DFT results

second transition state in the aqueous cleavage of the Sn-O bond of Sn(OH)3-OSn(OH)2CH3 (a cluster model of a tin-oxo resist) by HCl, 3 further explicit waters, etchant at 1 mol/L, its parts already together, a path on which the metal first binds the new group; at this point: Sn-O breaks by B3LYP-D4/C-PCM => Sn-O distance (bond to the leaving group) 3.040 Å, magnitude of the imaginary frequency 70 cm-1
Al(CH3)3 adsorbed on Mo(110) precovered with 7.1 F per nm², 1.12 nm² cell by r²SCAN+rVV10//rev-vdW-DF2 (remark: the same calculation in rev-vdW-DF2 missed its lab check on clean surfaces; the layer rearranges into a higher form than its reference, and a lower one may exist) => adsorption energy (negative if bound) -2.02 eV
gaseous ruthenium tetroxide (RuO4), Ru atom (bonded to 4 O), isolated molecule by RPBE ΔSCF on r²SCAN+rVV10 geometries (remark: its lab check passed, but lacked some of these elements; functionals disagree widely; less sure for a transition metal in a compound) => core-level Ru 3d5/2 binding-energy shift (relative to Ru bonded to 10 C in gaseous RuCp2) 9.22 eV
α-silicon nitride, Si-site Bi (BiSi), on the 6c site with 4 N neighbours at a mean 1.74 Å by r²SCAN with HSE06 band edges (remark: a charge may not be stable; a further charge may be stable; the carriers may be the host's own; this method missed its lab check) => lowest stable charge -5 e